Computed values

[WC] Mg5Zn (space group P2/m, No. 10): density of states within about 0.4 eV of the Fermi level = 0.361 states/eV per atom